Calculated properties

r2SCAN+D4 predicts that AsPS3 in #14 has an electron effective mass of 0.94 m₀. r2SCAN+D3(BJ)-ATM gives a two-dimensional structure of 3R-MoS2 in #160 (thickness of 2 layers) an electron effective mass of 0.43 m₀. DFT-LDA predicts that MoW2O9 in #65 (remark: doubtful: the gap is so narrow that the bands may be inverted) has an electron effective mass of 0.22 m₀. GGA-PBEsol predicts that a two-dimensional structure of InGaS2 has an electron effective mass of 0.21 m₀. rev-vdW-DF2 gives ZnCdHg10Te12 in #1 an electron effective mass of 0.49 m₀. PBE+D3(BJ) predicts that a two-dimensional structure of AlIn2GaSe4 has an electron effective mass of 0.19 m₀. DFT-LDA predicts that a sheet of Bi2Te3 in R-3m (1 layer) has an electron effective mass of 0.09 m₀. DFT-LDA predicts that a two-dimensional structure of P-AuBr (thickness of 3 layers) has an electron effective mass of 0.74 m₀. GGA-PBE gives InP in #119 an electron effective mass of 0.04 m₀. In experiments on InP (zincblende, F-43m), the electron mass is 0.077 m_e (300 K). PBE+D3(BJ) gives a two-dimensional structure of SnZnSe2 in #160 (layer number N = 1) (remark: doubtful) an electron effective mass of 0.44 m₀. GFN1-xTB (tight binding) predicts that Ag5Cl3Br2 in #71 has an electron effective mass of 0.69 m₀. GGA-PBE gives a two-dimensional structure of 1T-HfS2 (thickness of 4 layers) an electron effective mass of 0.43 m₀.